DFT results

## AlGa<sub>3</sub>PSb<sub>3</sub> (#8), germanium substituting for gallium (next to 2 P and 2 Sb), 8.33% Ge substitution
PBE results
remark: doubtful
net spin magnetization integrated over the cell: 0.122 μB
highest spin moment of any atom: 0.013 μB

## ordered SnS<sub>1.5</sub>Se<sub>0.5</sub> (#46), iron substituting for tin (next to 5 S and 1 Se), 1 in every 8 substituted
PBE results
net spin magnetization integrated over the cell: 1.998 μB
highest spin moment of any atom: 1.708 μB

## gold(I) bromide (AuBr), tellurium substituting for bromine in a sheet, 25% Te substitution
AM05 results
remark: doubtful: the cells may differ in a second way, such as a distortion that only some of them made, so their differences needn't come from the stated change
net spin magnetization integrated over the cell: 0.094 μB
highest spin moment of any atom: 0.038 μB

## iron tellurate (Fe<sub>2</sub>TeO<sub>6</sub>) (#136), selenium substituting for tellurium, 1 in every 4 substituted
HSE06 results
remark: not the ground state
net spin magnetization integrated over the cell: 32 μB
highest spin moment of any atom: 4.041 μB

## AlGa<sub>2</sub>ScO<sub>6</sub> (#146), tin substituting for gallium (site 2 of 2), 1 in every 8 substituted
r²SCAN results
remark: doubtful
net spin magnetization integrated over the cell: 0.926 μB

## ordered Ge<sub>0.75</sub>Si<sub>0.25</sub> (#156), neutral missing silicon atom, 36-atom supercell
LDA results
remark: doubtful
net spin magnetization integrated over the cell: 0.200 μB
highest spin moment of any atom: 0.041 μB

## ordered Ba<sub>0.2</sub>Sr<sub>0.8</sub>O (#71), neutral missing oxygen atom (site 3 of 3), 30-atom supercell
PBEsol results
net spin magnetization integrated over the cell: 0.095 μB
highest spin moment of any atom: 0.003 μB

## InScO<sub>3</sub> (#155), neutral missing indium atom, 40-atom supercell
LDA results
net spin magnetization integrated over the cell: 3 μB
highest spin moment of any atom: 0.504 μB